Computed values

a substrate-free HfO2 film with a thickness of 5 cation layers, cut parallel to the (111) plane of the polar Pca21 crystal (polar axis along c, 1 HF adsorbed on each surface per 45 Å² cell) was studied in PBEsol on r2SCAN+rVV10 geometries (remark: not checked against measurements), where its parent bulk phase energy with the monoclinic (P21/c) bulk set to zero equals 60.0 meV per cation.